Relaxed structures from a DFT study of the reaction Zn-O-H* + Sn(NMe2)4 → Zn-O-Sn(NMe2)3* + HNMe2 (next cycle's ligand exchange; following O-H* + ZnMe2 → O-ZnMe* + CH4 and then O-ZnMe* + H2O → O-Zn(OH)* + CH4; the grafted Zn is bonded to one O and one OH of the surface) on α-cristobalite SiO2(101) with 4.9 single silanols per nm²

They can include metastable forms, forms that only their symmetry keeps from distorting, and reference structures, such as a clean host or a free molecule. Many lattices were held, and may come from another functional. Learned potentials proposed many of the starting structures, and made any amorphous part.

A slab (8 C, 40 H, 4 N, 65 O, 32 Si, 1 Sn and 1 Zn atoms), relaxed in r2SCAN+rVV10 with the first 40 atoms held:
151
Lattice="12.8567 0 0 -2.0524 12.6918 0 0 0 27.5" pbc="T T F"
H 7.08 2.814 6
H 3.353 5.987 6
H -0.375 9.16 6
H 8.755 12.333 6
H 1.73 0.184 6.474
H 10.859 3.357 6.474
H 7.132 6.53 6.474
H 3.405 9.703 6.474
O 5.86 1.102 7.332
O 2.133 4.275 7.332
O 11.262 7.448 7.332
O 7.535 10.621 7.332
Si 6.589 2.542 7.355
Si 2.862 5.715 7.355
Si -0.866 8.888 7.355
Si 8.264 12.061 7.355
Si 2.254 0.294 7.843
O 9.266 0.518 7.774
Si 11.383 3.467 7.843
O 5.539 3.691 7.774
Si 7.656 6.64 7.843
O 1.812 6.864 7.774
Si 3.929 9.813 7.843
O 10.942 10.037 7.774
O 0 2.816 7.898
O 9.129 5.989 7.898
O 5.402 9.162 7.898
O 1.675 12.335 7.898
Si 5.232 0.017 8.345
O 2.383 1.84 8.29
Si 1.505 3.19 8.345
O 11.512 5.013 8.29
Si 10.634 6.363 8.345
O 7.785 8.186 8.29
Si 6.907 9.536 8.345
O 4.058 11.358 8.29
O 7.806 2.577 8.414
O 4.078 5.75 8.414
O 0.351 8.923 8.414
O 9.48 12.096 8.414
Si 9.109 1.72 8.853
O 10.408 2.678 8.868
Si 5.379 4.895 8.857
O 6.682 5.85 8.865
Si 1.65 8.064 8.853
O 2.954 9.019 8.865
Si 10.778 11.236 8.855
O -0.775 12.192 8.866
O 5.211 0.639 9.841
O 1.517 3.843 9.816
O 10.649 7.012 9.822
O 6.961 10.185 9.816
O 1.456 7.466 10.341
O 10.556 10.655 10.344
O 8.938 1.15 10.36
O 5.204 4.347 10.37
O 0.075 2.178 11.248
O 9.183 5.354 11.231
O 5.438 8.539 11.192
Si 6.251 9.939 11.231
Si 4.536 0.442 11.299
Si 0.841 3.607 11.255
Si 9.968 6.774 11.258
O 1.684 11.736 11.34
O 5.237 11.165 11.519
O -0.196 4.809 11.571
O 8.943 7.978 11.592
O 3.586 1.696 11.652
Si 9.41 1.372 11.896
Si 5.654 4.581 11.91
Si 1.912 7.717 11.876
Si 11.054 10.855 11.876
O 3.388 7.107 12.144
O -0.352 10.205 12.089
O 10.878 0.784 12.191
O 7.121 3.969 12.196
O 2.038 9.28 12.215
O -1.674 12.424 12.237
O 9.483 2.937 12.28
O 5.781 6.154 12.278
O 5.749 0.451 12.396
Si 12.444 1.127 12.393
O 1.996 3.669 12.378
Si 8.677 4.331 12.389
O 11.12 6.793 12.394
Si 4.925 7.519 12.352
O 7.376 9.956 12.393
Si 1.174 10.642 12.457
Si -0.408 5.928 12.727
Si 8.712 9.101 12.74
Si 5.025 12.276 12.666
O 8.348 0.56 12.826
Si 3.315 2.825 12.798
O 0.863 6.921 12.824
O 9.974 10.102 12.832
O 4.595 3.824 12.864
O 8.951 5.027 13.841
O 5.159 8.278 13.791
O -0.135 1.79 13.855
O 1.349 11.182 13.93
H 4.922 10.497 14.048
H 9.876 5.006 14.134
O -0.762 5.195 14.143
H 6.07 8.221 14.123
O 4.708 11.447 14.071
H 0.792 1.776 14.152
O 2.941 2.191 14.228
O 8.345 8.375 14.156
H -0.34 4.345 14.317
H 8.716 7.497 14.308
H 3.667 1.731 14.751
Zn 2.751 11.775 14.951
H 5.714 1.332 15.121
H 9.214 1.157 15.33
H 7.908 3.24 15.434
O 4.872 0.977 15.462
H 6.625 12.434 16.243
C 8.718 0.834 16.256
N 7.381 1.399 16.308
C 7.417 2.856 16.338
H 6.401 3.267 16.362
H 3.981 9.297 16.403
H 5.233 10.557 16.492
N 3.259 11.241 16.823
H 2.883 1.204 16.902
H 1.639 9.883 16.943
C 4.299 10.205 16.932
H 9.364 1.136 17.096
H 7.969 3.267 17.202
H 3.221 2.869 17.385
H 1.246 11.549 17.415
Sn 5.915 0.523 17.501
C 2.012 10.772 17.464
C 3.13 1.835 17.756
H 4.501 9.942 17.976
N 4.314 1.359 18.441
H 2.276 1.808 18.45
H 2.164 10.515 18.519
H 8.35 1.602 18.864
N 5.035 12.627 19.091
H 4.696 3.197 19.464
C 8.084 0.848 19.608
C 4.584 2.115 19.65
H 3.739 11.106 19.748
H 9.008 0.316 19.885
H 5.498 1.758 20.131
C 4.521 11.765 20.13
H 3.759 1.993 20.367
H 7.739 1.383 20.512
H 5.32 11.126 20.539
H 4.089 12.323 20.981

A slab (8 C, 40 H, 4 N, 65 O, 32 Si, 1 Sn and 1 Zn atoms), relaxed in r2SCAN+rVV10 with the first 40 atoms held:
151
Lattice="12.8567 0 0 -2.0524 12.6918 0 0 0 27.5" pbc="T T F"
H 7.08 2.814 6
H 3.353 5.987 6
H -0.375 9.16 6
H 8.755 12.333 6
H 1.73 0.184 6.474
H 10.859 3.357 6.474
H 7.132 6.53 6.474
H 3.405 9.703 6.474
O 5.86 1.102 7.332
O 2.133 4.275 7.332
O 11.262 7.448 7.332
O 7.535 10.621 7.332
Si 6.589 2.542 7.355
Si 2.862 5.715 7.355
Si -0.866 8.888 7.355
Si 8.264 12.061 7.355
Si 2.254 0.294 7.843
O 9.266 0.518 7.774
Si 11.383 3.467 7.843
O 5.539 3.691 7.774
Si 7.656 6.64 7.843
O 1.812 6.864 7.774
Si 3.929 9.813 7.843
O 10.942 10.037 7.774
O 0 2.816 7.898
O 9.129 5.989 7.898
O 5.402 9.162 7.898
O 1.675 12.335 7.898
Si 5.232 0.017 8.345
O 2.383 1.84 8.29
Si 1.505 3.19 8.345
O 11.512 5.013 8.29
Si 10.634 6.363 8.345
O 7.785 8.186 8.29
Si 6.907 9.536 8.345
O 4.058 11.358 8.29
O 7.806 2.577 8.414
O 4.078 5.75 8.414
O 0.351 8.923 8.414
O 9.48 12.096 8.414
Si 9.109 1.719 8.853
O 10.407 2.68 8.868
Si 5.379 4.894 8.857
O 6.682 5.85 8.864
Si 1.65 8.063 8.853
O 2.954 9.019 8.864
Si 10.779 11.237 8.854
O -0.776 12.193 8.865
O 5.208 0.649 9.833
O 1.517 3.851 9.811
O 10.652 7.012 9.822
O 6.942 10.188 9.819
O 1.461 7.455 10.337
O 10.555 10.655 10.342
O 8.947 1.143 10.36
O 5.214 4.343 10.37
O 0.075 2.191 11.246
O 9.172 5.373 11.24
O 5.439 8.549 11.213
Si 6.249 9.95 11.246
Si 4.536 0.461 11.294
Si 0.845 3.619 11.252
Si 9.97 6.787 11.258
O 1.689 11.752 11.343
O 3.584 1.717 11.64
O -0.196 4.82 11.564
O 8.953 7.997 11.588
O 5.239 11.172 11.563
Si 9.418 1.375 11.894
Si 5.655 4.582 11.912
Si 1.919 7.719 11.87
Si 11.068 10.863 11.868
O 3.392 7.104 12.149
O -0.34 10.209 12.072
O 10.886 0.793 12.203
O 7.123 3.969 12.216
O 2.049 9.285 12.183
O -1.664 12.434 12.222
O 9.493 2.946 12.257
O 5.79 6.156 12.27
O 5.756 0.482 12.378
Si 12.456 1.136 12.392
O 2.002 3.69 12.37
Si 8.68 4.333 12.384
O 11.117 6.797 12.4
Si 4.928 7.518 12.364
O 7.389 9.968 12.395
Si 1.186 10.644 12.449
Si -0.404 5.936 12.722
Si 8.726 9.119 12.737
Si 5.017 12.305 12.688
O 8.351 0.586 12.837
Si 3.313 2.833 12.801
O 0.863 6.933 12.822
O 9.99 10.116 12.832
O 4.596 3.835 12.871
O 5.163 8.252 13.814
O -0.104 1.794 13.853
O 8.969 4.998 13.853
O 1.359 11.15 13.93
H 0.83 1.79 14.131
H 9.907 5.016 14.106
O -0.757 5.196 14.137
H 6.079 8.219 14.131
H 4.908 10.591 14.144
O 4.698 11.539 14.124
O 2.94 2.195 14.221
O 8.369 8.39 14.156
H -0.324 4.35 14.306
H 8.78 7.532 14.318
H 3.71 1.763 14.771
Zn 2.65 11.948 14.96
H 8.692 2.726 15.133
O 4.842 1.099 15.405
H 6.313 2.337 15.407
H 8.266 1.062 15.6
H 7.198 4.566 15.763
C 8.268 2.104 15.929
N 6.891 2.521 16.237
C 6.776 3.95 16.564
H 3.99 9.631 16.564
H 2.538 1.577 16.667
H 5.721 4.2 16.697
H 5.107 11.006 16.735
H 8.899 2.189 16.814
N 3.062 11.5 16.914
H 1.555 10.013 17.029
C 4.178 10.568 17.107
Sn 5.437 0.968 17.315
H 2.464 3.161 17.445
H 1.005 11.662 17.378
H 7.308 4.169 17.492
C 1.832 10.959 17.512
C 2.604 2.083 17.631
H 4.33 10.312 18.163
H 1.761 1.744 18.253
N 3.864 1.796 18.281
H 7.91 2.454 18.559
H 1.942 10.768 18.59
N 6.829 0.666 18.8
C 7.696 1.701 19.315
H 3.913 3.536 19.494
H 3.601 11.763 19.523
H 8.658 1.274 19.639
C 4.004 2.438 19.565
C 4.372 12.457 19.862
H 4.978 2.212 20.006
H 7.266 2.223 20.189
H 5.226 11.859 20.216
H 3.231 2.095 20.271
H 6.017 0.301 20.738

A slab (8 C, 40 H, 4 N, 65 O, 32 Si, 1 Sn and 1 Zn atoms), relaxed in r2SCAN+rVV10 with the first 40 atoms held:
151
Lattice="12.8567 0 0 -2.0524 12.6918 0 0 0 27.5" pbc="T T F"
H 7.08 2.814 6
H 3.353 5.987 6
H -0.375 9.16 6
H 8.755 12.333 6
H 1.73 0.184 6.474
H 10.859 3.357 6.474
H 7.132 6.53 6.474
H 3.405 9.703 6.474
O 5.86 1.102 7.332
O 2.133 4.275 7.332
O 11.262 7.448 7.332
O 7.535 10.621 7.332
Si 6.589 2.542 7.355
Si 2.862 5.715 7.355
Si -0.866 8.888 7.355
Si 8.264 12.061 7.355
Si 2.254 0.294 7.843
O 9.266 0.518 7.774
Si 11.383 3.467 7.843
O 5.539 3.691 7.774
Si 7.656 6.64 7.843
O 1.812 6.864 7.774
Si 3.929 9.813 7.843
O 10.942 10.037 7.774
O 0 2.816 7.898
O 9.129 5.989 7.898
O 5.402 9.162 7.898
O 1.675 12.335 7.898
Si 5.232 0.017 8.345
O 2.383 1.84 8.29
Si 1.505 3.19 8.345
O 11.512 5.013 8.29
Si 10.634 6.363 8.345
O 7.785 8.186 8.29
Si 6.907 9.536 8.345
O 4.058 11.358 8.29
O 7.806 2.577 8.414
O 4.078 5.75 8.414
O 0.351 8.923 8.414
O 9.48 12.096 8.414
Si 9.109 1.72 8.852
O 10.408 2.678 8.867
Si 5.378 4.894 8.857
O 6.682 5.848 8.865
Si 1.65 8.065 8.854
O 2.955 9.019 8.864
Si 10.779 11.236 8.855
O -0.776 12.193 8.865
O 5.218 0.648 9.837
O 1.514 3.846 9.814
O 10.651 7.006 9.823
O 6.953 10.182 9.818
O 1.457 7.475 10.345
O 10.562 10.655 10.345
O 8.935 1.147 10.358
O 5.199 4.346 10.37
O 0.071 2.181 11.245
O 9.186 5.352 11.242
O 5.453 8.519 11.197
Si 6.255 9.924 11.237
Si 4.538 0.435 11.289
Si 0.838 3.609 11.253
Si 9.971 6.772 11.261
O 1.699 11.722 11.305
O 5.227 11.138 11.537
O -0.195 4.812 11.574
O 8.948 7.98 11.586
O 3.577 1.679 11.65
Si 9.41 1.366 11.893
Si 5.653 4.569 11.911
Si 1.913 7.722 11.882
Si 11.061 10.858 11.876
O 3.389 7.108 12.143
O -0.342 10.216 12.091
O 10.877 0.777 12.182
O 7.122 3.958 12.185
O 2.04 9.282 12.232
O -1.671 12.429 12.236
O 9.482 2.929 12.28
O 5.774 6.138 12.294
O 5.75 0.446 12.391
Si 12.441 1.129 12.389
O 2.001 3.668 12.369
Si 8.676 4.323 12.394
O 11.123 6.795 12.398
Si 4.927 7.51 12.361
O 7.385 9.953 12.394
Si 1.186 10.655 12.449
Si -0.407 5.928 12.732
Si 8.722 9.099 12.739
Si 5.023 12.265 12.666
O 8.348 0.548 12.818
Si 3.31 2.814 12.79
O 0.864 6.921 12.828
O 9.983 10.101 12.83
O 4.603 3.796 12.864
O 5.161 8.272 13.798
O -0.144 1.797 13.85
O 8.936 5.011 13.852
O 1.373 11.241 13.902
O -0.762 5.195 14.146
H 6.067 8.207 14.14
H 4.927 10.53 14.107
O 4.704 11.477 14.095
H 0.777 1.769 14.16
O 2.926 2.184 14.221
H 9.858 4.991 14.153
O 8.363 8.367 14.152
H -0.344 4.343 14.324
H 8.742 7.494 14.309
H 3.654 1.756 14.76
H 7.538 2.234 14.767
Zn 2.747 11.87 14.947
H 5.645 1.541 14.957
O 4.953 1.07 15.439
H 8.834 0.109 15.499
C 7.575 2.496 15.845
H 8.485 3.099 15.972
H 6.725 3.15 16.067
C 8.769 0.515 16.522
H 3.646 9.354 16.513
H 9.691 1.091 16.7
N 7.604 1.353 16.727
H 4.993 10.508 16.668
H 1.309 10.188 16.837
H 2.936 1.525 16.873
N 3.072 11.364 16.856
C 4.005 10.242 17.049
H 3.494 3.168 17.209
H 6.713 12.369 17.224
H 1.069 11.877 17.329
C 1.743 11.02 17.405
Sn 5.912 0.582 17.564
C 3.27 2.191 17.669
H 4.115 9.987 18.109
N 4.38 1.621 18.403
H 2.423 2.337 18.355
H 1.798 10.724 18.458
H 8.501 1.157 19.086
N 4.817 12.533 19.228
H 4.972 3.454 19.336
C 4.721 2.407 19.576
C 8.008 0.514 19.817
H 3.181 11.338 19.8
H 5.575 1.967 20.096
C 4.069 11.808 20.228
H 6.694 12.477 20.188
H 3.875 2.426 20.278
H 7.723 1.144 20.68
H 4.681 11.009 20.68
H 3.724 12.453 21.058

A slab (8 C, 40 H, 4 N, 65 O, 32 Si, 1 Sn and 1 Zn atoms), relaxed in r2SCAN+rVV10 with the first 40 atoms held:
151
Lattice="12.8567 0 0 -2.0524 12.6918 0 0 0 27.5" pbc="T T F"
H 7.08 2.814 6
H 3.353 5.987 6
H -0.375 9.16 6
H 8.755 12.333 6
H 1.73 0.184 6.474
H 10.859 3.357 6.474
H 7.132 6.53 6.474
H 3.405 9.703 6.474
O 5.86 1.102 7.332
O 2.133 4.275 7.332
O 11.262 7.448 7.332
O 7.535 10.621 7.332
Si 6.589 2.542 7.355
Si 2.862 5.715 7.355
Si -0.866 8.888 7.355
Si 8.264 12.061 7.355
Si 2.254 0.294 7.843
O 9.266 0.518 7.774
Si 11.383 3.467 7.843
O 5.539 3.691 7.774
Si 7.656 6.64 7.843
O 1.812 6.864 7.774
Si 3.929 9.813 7.843
O 10.942 10.037 7.774
O 0 2.816 7.898
O 9.129 5.989 7.898
O 5.402 9.162 7.898
O 1.675 12.335 7.898
Si 5.232 0.017 8.345
O 2.383 1.84 8.29
Si 1.505 3.19 8.345
O 11.512 5.013 8.29
Si 10.634 6.363 8.345
O 7.785 8.186 8.29
Si 6.907 9.536 8.345
O 4.058 11.358 8.29
O 7.806 2.577 8.414
O 4.078 5.75 8.414
O 0.351 8.923 8.414
O 9.48 12.096 8.414
Si 9.109 1.72 8.852
O 10.408 2.678 8.867
Si 5.378 4.894 8.857
O 6.682 5.848 8.865
Si 1.65 8.065 8.855
O 2.955 9.018 8.865
Si 10.779 11.236 8.855
O -0.776 12.193 8.865
O 5.218 0.65 9.836
O 1.517 3.843 9.815
O 10.649 7.007 9.824
O 6.956 10.182 9.818
O 1.455 7.476 10.346
O 10.564 10.656 10.346
O 8.934 1.147 10.357
O 5.198 4.347 10.37
O 0.076 2.175 11.244
O 9.192 5.344 11.241
O 5.46 8.511 11.193
Si 6.257 9.919 11.235
Si 4.542 0.43 11.289
Si 0.842 3.604 11.254
Si 9.973 6.767 11.262
O 1.706 11.715 11.3
O 5.224 11.129 11.532
O -0.192 4.806 11.575
O 8.947 7.971 11.594
O 3.577 1.67 11.657
Si 9.41 1.36 11.892
Si 5.654 4.566 11.912
Si 1.913 7.719 11.883
Si 11.064 10.856 11.878
O 3.39 7.106 12.139
O -0.338 10.216 12.092
O 10.879 0.773 12.175
O 7.124 3.956 12.183
O 2.041 9.279 12.239
O -1.67 12.426 12.241
O 9.481 2.922 12.285
O 5.773 6.133 12.3
O 5.756 0.441 12.387
Si 12.442 1.125 12.389
O 2.003 3.66 12.372
Si 8.678 4.319 12.394
O 11.127 6.792 12.396
Si 4.928 7.507 12.359
O 7.388 9.952 12.391
Si 1.19 10.655 12.449
Si -0.405 5.922 12.732
Si 8.722 9.096 12.742
Si 5.026 12.254 12.663
O 8.353 0.534 12.814
Si 3.312 2.807 12.795
O 0.867 6.915 12.828
O 9.986 10.095 12.829
O 4.606 3.788 12.865
O -0.151 1.798 13.849
O 8.935 5.011 13.85
O 5.159 8.277 13.793
O 1.381 11.251 13.897
O -0.763 5.187 14.145
H 6.064 8.215 14.137
H 4.909 10.513 14.093
O 4.706 11.465 14.089
H 0.764 1.76 14.173
O 2.933 2.181 14.23
H 9.857 4.993 14.152
O 8.356 8.374 14.159
H -0.356 4.329 14.315
H 8.734 7.502 14.322
H 7.676 2.175 14.716
H 3.667 1.757 14.76
H 5.694 1.565 14.868
Zn 2.749 11.909 14.932
O 5.029 1.104 15.394
H 8.92 0.007 15.529
C 7.716 2.453 15.788
H 8.647 3.025 15.915
H 6.89 3.141 15.994
H 3.539 9.407 16.441
C 8.847 0.454 16.535
H 4.313 3.076 16.492
H 4.941 10.49 16.614
H 9.778 1.017 16.707
N 7.699 1.325 16.689
H 1.231 10.36 16.84
N 3.063 11.43 16.849
C 3.945 10.261 17
H 6.756 12.338 17.27
C 1.724 11.155 17.411
H 1.108 12.057 17.357
Sn 5.978 0.632 17.518
C 4.23 3.154 17.575
H 3.196 3.451 17.806
H 4.887 3.973 17.919
H 4.056 9.96 18.047
N 4.532 1.888 18.218
H 1.775 10.839 18.46
H 8.37 1.333 19.141
N 4.842 12.529 19.188
C 4.437 2.004 19.662
H 3.354 11.123 19.687
C 7.912 0.634 19.845
H 3.411 2.28 19.944
H 4.672 1.056 20.149
H 5.108 2.774 20.082
C 4.208 11.638 20.129
H 6.656 12.68 20.248
H 4.913 10.866 20.481
H 7.51 1.215 20.694
H 3.841 12.16 21.032

A slab (8 C, 40 H, 4 N, 65 O, 32 Si, 1 Sn and 1 Zn atoms), relaxed in r2SCAN+rVV10 with the first 40 atoms held:
151
Lattice="12.8567 0 0 -2.0524 12.6918 0 0 0 27.5" pbc="T T F"
H 7.08 2.814 6
H 3.353 5.987 6
H -0.375 9.16 6
H 8.755 12.333 6
H 1.73 0.184 6.474
H 10.859 3.357 6.474
H 7.132 6.53 6.474
H 3.405 9.703 6.474
O 5.86 1.102 7.332
O 2.133 4.275 7.332
O 11.262 7.448 7.332
O 7.535 10.621 7.332
Si 6.589 2.542 7.355
Si 2.862 5.715 7.355
Si -0.866 8.888 7.355
Si 8.264 12.061 7.355
Si 2.254 0.294 7.843
O 9.266 0.518 7.774
Si 11.383 3.467 7.843
O 5.539 3.691 7.774
Si 7.656 6.64 7.843
O 1.812 6.864 7.774
Si 3.929 9.813 7.843
O 10.942 10.037 7.774
O 0 2.816 7.898
O 9.129 5.989 7.898
O 5.402 9.162 7.898
O 1.675 12.335 7.898
Si 5.232 0.017 8.345
O 2.383 1.84 8.29
Si 1.505 3.19 8.345
O 11.512 5.013 8.29
Si 10.634 6.363 8.345
O 7.785 8.186 8.29
Si 6.907 9.536 8.345
O 4.058 11.358 8.29
O 7.806 2.577 8.414
O 4.078 5.75 8.414
O 0.351 8.923 8.414
O 9.48 12.096 8.414
Si 9.108 1.72 8.854
O 10.408 2.677 8.867
Si 5.379 4.895 8.857
O 6.682 5.849 8.865
Si 1.649 8.065 8.854
O 2.955 9.018 8.865
Si 10.778 11.236 8.855
O -0.776 12.193 8.865
O 5.216 0.64 9.84
O 1.517 3.839 9.818
O 10.65 7.011 9.822
O 6.967 10.184 9.815
O 1.453 7.473 10.343
O 10.557 10.656 10.345
O 8.932 1.151 10.361
O 5.2 4.351 10.371
O 0.068 2.176 11.249
O 9.19 5.348 11.232
O 5.444 8.533 11.184
Si 6.255 9.934 11.227
Si 4.541 0.433 11.297
Si 0.84 3.602 11.257
Si 9.971 6.771 11.258
O 1.69 11.727 11.323
O 5.238 11.159 11.505
O -0.191 4.807 11.575
O 8.943 7.974 11.59
O 3.59 1.687 11.654
Si 9.4 1.366 11.9
Si 5.653 4.582 11.911
Si 1.909 7.721 11.879
Si 11.053 10.855 11.878
O 3.387 7.111 12.137
O -0.35 10.211 12.091
O 10.869 0.779 12.188
O 7.12 3.972 12.192
O 2.036 9.282 12.228
O -1.681 12.424 12.242
O 9.473 2.931 12.288
O 5.775 6.153 12.287
Si 4.924 7.522 12.349
O 5.752 0.438 12.4
Si 12.434 1.126 12.393
O 1.997 3.655 12.38
Si 8.676 4.331 12.392
O 11.125 6.794 12.393
O 7.378 9.953 12.39
Si 1.176 10.65 12.455
Si -0.407 5.926 12.73
Si 8.712 9.095 12.74
Si 5.025 12.253 12.669
O 8.342 0.546 12.828
Si 3.318 2.816 12.797
O 0.865 6.919 12.827
O 9.975 10.096 12.831
O 4.598 3.816 12.865
O 8.943 5.036 13.841
O 5.153 8.296 13.782
O -0.153 1.794 13.855
O 1.355 11.216 13.918
H 4.883 10.441 14.006
H 9.863 5.009 14.147
O -0.764 5.193 14.145
H 6.06 8.236 14.125
O 4.696 11.397 14.053
H 0.765 1.758 14.172
O 2.957 2.182 14.232
O 8.344 8.367 14.153
H -0.355 4.336 14.317
H 8.708 7.485 14.302
H 3.694 1.742 14.747
H 5.743 1.385 14.865
H 8.464 2.544 14.873
Zn 2.757 11.815 14.939
H 9.436 0.288 15.25
O 5.011 1.031 15.389
H 6.977 3.002 15.72
C 7.923 2.459 15.826
N 7.704 1.06 16.144
C 8.958 0.336 16.239
H 4.385 3.083 16.538
H 3.559 9.299 16.474
H 5.001 10.337 16.479
H 8.522 2.994 16.584
H 6.741 12.006 16.589
N 3.184 11.349 16.838
H 9.68 0.806 16.928
C 4.038 10.158 16.962
H 1.342 10.316 17.065
Sn 6.148 0.572 17.383
H 3.036 2.412 17.467
C 4.045 2.853 17.546
C 1.895 11.142 17.528
H 1.283 12.046 17.453
H 4.231 9.893 18.006
H 3.942 3.802 18.092
N 4.988 2.003 18.243
H 2.03 10.909 18.592
H 8.561 1.469 18.745
N 5.18 12.549 18.988
C 8.233 0.762 19.512
C 4.642 1.837 19.64
H 3.837 11.077 19.673
H 3.647 1.378 19.786
H 9.123 0.211 19.856
C 4.693 11.661 20.016
H 5.38 1.214 20.147
H 4.625 2.813 20.147
H 5.475 10.948 20.326
H 7.865 1.353 20.372
H 4.374 12.193 20.932

A slab (8 C, 40 H, 4 N, 65 O, 32 Si, 1 Sn and 1 Zn atoms), relaxed in r2SCAN+rVV10 with the first 40 atoms held:
151
Lattice="12.8567 0 0 -2.0524 12.6918 0 0 0 27.5" pbc="T T F"
H 7.08 2.814 6
H 3.353 5.987 6
H -0.375 9.16 6
H 8.755 12.333 6
H 1.73 0.184 6.474
H 10.859 3.357 6.474
H 7.132 6.53 6.474
H 3.405 9.703 6.474
O 5.86 1.102 7.332
O 2.133 4.275 7.332
O 11.262 7.448 7.332
O 7.535 10.621 7.332
Si 6.589 2.542 7.355
Si 2.862 5.715 7.355
Si -0.866 8.888 7.355
Si 8.264 12.061 7.355
Si 2.254 0.294 7.843
O 9.266 0.518 7.774
Si 11.383 3.467 7.843
O 5.539 3.691 7.774
Si 7.656 6.64 7.843
O 1.812 6.864 7.774
Si 3.929 9.813 7.843
O 10.942 10.037 7.774
O 0 2.816 7.898
O 9.129 5.989 7.898
O 5.402 9.162 7.898
O 1.675 12.335 7.898
Si 5.232 0.017 8.345
O 2.383 1.84 8.29
Si 1.505 3.19 8.345
O 11.512 5.013 8.29
Si 10.634 6.363 8.345
O 7.785 8.186 8.29
Si 6.907 9.536 8.345
O 4.058 11.358 8.29
O 7.806 2.577 8.414
O 4.078 5.75 8.414
O 0.351 8.923 8.414
O 9.48 12.096 8.414
Si 9.111 1.722 8.851
O 10.408 2.681 8.866
Si 5.377 4.891 8.853
O 6.679 5.85 8.865
Si 1.651 8.063 8.854
O 2.954 9.02 8.865
Si 10.781 11.238 8.854
O -0.775 12.195 8.866
O 5.197 0.656 9.833
O 1.508 3.876 9.796
O 10.685 7.012 9.817
O 6.915 10.167 9.836
O 5.203 4.297 10.347
O 1.468 7.457 10.339
O 10.575 10.663 10.35
O 8.965 1.158 10.364
O 0.088 2.221 11.249
Si 0.841 3.658 11.239
O 9.135 5.418 11.219
Si 9.969 6.807 11.235
Si 4.529 0.483 11.298
O 5.391 8.604 11.303
Si 6.239 9.98 11.285
O 1.693 11.768 11.361
O -0.211 4.851 11.55
O 8.973 8.049 11.506
O 5.285 11.242 11.61
O 3.564 1.729 11.652
Si 9.442 1.434 11.888
Si 5.651 4.564 11.882
Si 1.913 7.725 11.876
Si 11.079 10.888 11.877
O -0.332 10.241 12.117
O 10.898 0.838 12.227
O 9.528 3.01 12.227
O 7.123 3.961 12.186
O 5.788 6.149 12.166
O 3.372 7.091 12.18
O 2.046 9.292 12.182
O -1.664 12.461 12.222
O 2.013 3.758 12.334
O 5.75 0.518 12.38
Si 12.473 1.172 12.4
Si 8.667 4.367 12.365
O 11.09 6.809 12.403
Si 4.916 7.489 12.387
O 7.4 9.965 12.422
Si 1.207 10.66 12.471
Si -0.424 5.955 12.718
Si 8.752 9.117 12.7
Si 5.037 12.386 12.721
O 8.367 0.681 12.845
Si 3.292 2.868 12.795
O 0.835 6.961 12.823
O 9.99 10.143 12.836
O 4.597 3.841 12.863
O 8.937 5.052 13.83
O -0.072 1.828 13.858
O 5.173 8.059 13.896
O 1.418 11.156 13.953
H 0.873 1.868 14.11
H 9.867 5.03 14.109
O -0.768 5.204 14.129
H 8.761 7.374 14.117
H 6.109 8.148 14.128
O 8.469 8.297 14.088
O 2.844 2.268 14.208
O 4.724 11.74 14.192
H -0.337 4.354 14.285
H 3.548 1.825 14.842
H 5.448 11.251 14.759
Zn 2.709 12.03 14.942
H 8.254 11.224 15.035
H 7.584 1.39 15.217
H 9.404 0.029 15.273
O 4.467 1.063 15.603
H 4.009 9.364 15.565
C 7.615 11.771 15.738
H 7.452 9.15 15.841
H 2.277 9.3 15.866
H 7.075 2.877 16.008
N 6.408 10.971 16.006
H 5.177 1.4 16.164
C 7.613 1.932 16.163
C 3.243 9.555 16.318
H 8.66 2.18 16.396
C 6.79 9.656 16.548
H 8.207 11.964 16.644
H 5.906 9.03 16.704
N 3.219 10.983 16.695
N 6.962 1.169 17.226
H 3.405 8.892 17.179
H 1.171 10.976 17.18
Sn 5.029 11.84 17.317
H 7.327 9.743 17.505
C 2.123 11.256 17.645
H 2.082 12.325 17.867
H 6.243 2.797 18.334
C 6.883 1.915 18.474
H 2.23 10.689 18.579
H 7.866 2.274 18.816
H 4.085 9.638 19.229
H 6.448 1.302 19.267
N 5.308 11.352 19.27
H 8.813 0.168 19.525
H 5.785 9.292 19.602
C 4.97 10.021 19.742
H 7.385 11.215 19.77
C 6.507 11.867 19.91
H 4.741 10.054 20.817
H 6.342 11.965 20.992
